{"compound": "GeH4", "space_group": "No. 217", "method": "HSE06+D3", "remark": "doubtful", "hole effective mass (harmonic mean over directions) [mₑ]": 1.355}
{"compound": "Zr3TiO8", "space_group": "I-42m", "system": "-0.8% biaxial strain in the (001) plane", "method": "HLE17", "hole effective mass (harmonic mean over directions) [mₑ]": 1.840}
{"compound": "Cu2HPS4", "space_group": "No. 1", "method": "DFT (r2SCAN)", "remark": "doubtful", "hole effective mass (harmonic mean over directions) [mₑ]": 0.699}
{"compound": "YSc2In2N5", "space_group": "No. 160", "method": "DFT (PBEsol)", "hole effective mass (harmonic mean over directions) [mₑ]": 0.407}
{"compound": "C18H12N4", "space_group": "No. 2", "system": "P = 1.5 GPa", "method": "HSE06+D3", "remark": "doubtful", "hole effective mass (harmonic mean over directions) [mₑ]": 0.649}
{"compound": "Al4GaNP4", "space_group": "No. 44", "system": "uniaxially strained by +2% along [001]", "method": "PBEsol+D3(BJ)", "hole effective mass (harmonic mean over directions) [mₑ]": 0.427}
{"compound": "CsMnBr3", "space_group": "P63/mmc", "system": "+2% biaxial strain in the (0001) plane, other dimensions held", "method": "PBEsol+U", "remark": "not the ground state; doubtful", "hole effective mass (harmonic mean over directions) [mₑ]": 1.016}
{"compound": "rhombohedral Lu6MoO12", "method": "DFT (r2SCAN)", "remark": "doubtful", "hole effective mass (harmonic mean over directions) [mₑ]": 2.090}
{"compound": "C8H2I4O4", "space_group": "C2/m", "system": "at 4.5 GPa", "method": "r2SCAN+D3(BJ)", "hole effective mass (harmonic mean over directions) [mₑ]": 0.699}
{"compound": "C6H6IN", "space_group": "No. 11", "method": "rVV10", "remark": "doubtful", "hole effective mass (harmonic mean over directions) [mₑ]": 3.260}
{"compound": "HfO2", "space_group": "No. 60", "system": "uniaxially strained by -1.5% along [001]", "method": "MS-PBEl", "remark": "doubtful", "hole effective mass (harmonic mean over directions) [mₑ]": 2.743}
{"compound": "K2TeO2F4", "space_group": "No. 87", "system": "keeping the Rb2TeO2F4 lattice", "method": "DFT (PBEsol)", "remark": "doubtful", "hole effective mass (harmonic mean over directions) [mₑ]": 8.381}